DFT results

r²SCAN+rVV10 run on clean β-Si₃N₄(101̄0) surface, surface Si atom (bonded to 3 N, and to O of the adsorbate; 0.3 Å above the adsorbate-free surface's top heavy atom; one of 2 alike) beside reacted acetylacetone (enol) (split into C5H7O2 (on Si) and H (on N)), surface coverage 0.76 nm⁻² (remark: other products may be lower) finished: shortest Si-N bond distance = 1.67 Å, length of the longest silicon–nitrogen bond = 1.72 Å, interatomic distance of the Si-O bond (substrate to adsorbate) = 1.71 Å